Simulation summary

When Y3InN (Pm-3m) (+2.25% biaxial strain in the (001) plane, other dimensions held) is calculated with DFT-r2SCAN (remark: without LO-TO splitting), the highest Γ-point phonon frequency is 399 1/cm.

When CaAgTeCl (R-3m) is calculated with r2SCAN+D3(BJ), the harmonic mean of the directional hole effective masses is 0.572 m_0.

When Sr₂La₂Ag₂SeS₅ (Cm) is calculated with DFT-r2SCAN (remark: without LO-TO splitting), the highest Γ-point phonon frequency is 290 1/cm.

When ordered Ta₀.₇₅Nb₀.₂₅Al (Pm) is calculated with MACE-MPA-0 (machine-learned potential), the lowest zone-centre optic mode frequency (negative when imaginary) is 78.96 1/cm.